Calculated properties

Ag2Ca3Ge4 (C2/m, no. 12), (010) surface plane, 6.5 Å slab; HSE; work function: 3.77 eV
Sc5Si3 (P63/mcm, no. 193); r²SCAN+rVV10+SOC; DOS within ~0.4 eV of E_F: 0.604 states/eV per atom
RhCo2Ni (I4/mmm), (100) surface, 3.6 Å film; SevenNet-l3i5 (machine-learned potential); surface formation energy: 1.64 J m-2
Cd7S2Se6Zn (Pm, no. 6), neutral Se vacancy (site 5 of 6), 32 atoms per supercell, pure elements as reference; r²SCAN+SOC (remark: doubtful: it includes the strain energy of another functional's geometry); E_f: 3.20 eV
OSi3Ti5 (P63/mcm, no. 193), neutral Si vacancy, 36 atoms per supercell; HSE; DOS within ~0.4 eV of E_F: 0.420 states/eV per atom
InMg3Zn2, thin (110)-oriented layer, approximately 9 Å thick, indexed in the ordered unit cell, with Li on the outermost Mg sites; r²SCAN; calculated E_gap: 0.00 eV
HfPt2SSe5 (P3m1, no. 156), P dopant on a Se site (site 5 of 5), site fraction 1/20; r²SCAN (remark: doubtful: it includes the strain energy of another functional's geometry); substitution energy: 2.06 eV
PTeY2 (P63/mmc, no. 194), (11-20) surface plane, 4.1 Å slab; r²SCAN; nearest-neighbor distance averaged over all atoms: 2.756 angstrom; z_max − z_min of the slab's atomic positions: 3.096 angstrom; minimum distance between any two atoms: 2.661 angstrom